* CaAl2TiO6 (space group R3): r2SCAN ΔE_f -3.3 eV/atom
* W6PtAl (space group Pm-3): LDA ΔE_f -0.1 eV/atom
* PdAuCu (space group I4mm): SevenNet-l3i5 (machine-learned potential) ΔE_f -0.1 eV/atom
* AlGa2PAs2 (space group I-4m2): r2SCAN ΔE_f -0.5 eV/atom